Calculated properties

We ran DFT (r2SCAN) on Zn5Ag2Ir (C2/m) and found that its density of electronic states g(E) within roughly 0.4 eV on either side of the Fermi level is 0.278 states/eV per atom.
When a neutral Mo vacancy in Ti5Mo (P-1) (36-atom cell) is calculated with rev-vdW-DF2, the density of electronic states g(E) within roughly 0.4 eV on either side of the Fermi level is 1.381 states/eV per atom.
We ran DFT (LDA) on a neutral Si vacancy (site 3 of 4) in Ir3RhSi4 (Pm) (32-atom cell) and found that its density of electronic states g(E) within roughly 0.4 eV on either side of the Fermi level is 0.459 states/eV per atom.
When MoHfGe (P31m) is calculated with DFT (r2SCAN), the density of electronic states g(E) within roughly 0.4 eV on either side of the Fermi level is 0.829 states/eV per atom.
When the point defect Mn_Cr (3-fold site) in Cr23C6 (Fm-3m) (substitution level 1/23) is calculated with MS-B86bl (remark: doubtful: the cell isn't fully relaxed), the density of electronic states g(E) within roughly 0.4 eV on either side of the Fermi level is 0.811 states/eV per atom.
When Mo3NbS4Se4 (P-6m2) is calculated with HSE06+D3(BJ), the density of electronic states g(E) within roughly 0.4 eV on either side of the Fermi level is 0.179 states/eV per atom.
We ran DFT (r2SCAN) on Ga substituting for Ge (next to 5 Ni and 4 Pt) in PtNi3Ge2 (P4mm) (12.5% Ga) and found that its density of electronic states g(E) within roughly 0.4 eV on either side of the Fermi level is 0.263 states/eV per atom.
When the point defect Cl_S (next to 4 Ba and 2 La) in La3Ba5S8 (R-3m) (substitution level 1/16) is calculated with DFT (r2SCAN), the density of electronic states g(E) within roughly 0.4 eV on either side of the Fermi level is 0.396 states/eV per atom.